We ran LDA + Landauer transport on Co solute at the (10-12)[1-210] STGB in hcp Ru (substituting for Ru, 5.84 solute atoms per nm²) (remark: the same calculation in r2SCAN missed its lab check on pure metals' clean boundaries; what a magnetic solute adds depends strongly on the functional; the functionals differ on the solute's moment; may not be converged) and found that its excess specific resistance relative to the clean boundary is -0.059 fΩ m², its ASR (area-specific resistance) is 0.480 fΩ m², its mean electron reflection probability is 45.5 % and its area-normalised Landauer conductance, G/A is 0.9484 ×10¹⁵ S/m².